Simulation summary

Within r2SCAN, AgGeP (R3m, rhombohedral) is found to have a density of states N(E) averaged over approximately EF ± 0.2 eV of 0.276 states/eV per atom and a mean Fermi velocity ⟨vF⟩ of 5.361 10⁵ m/s.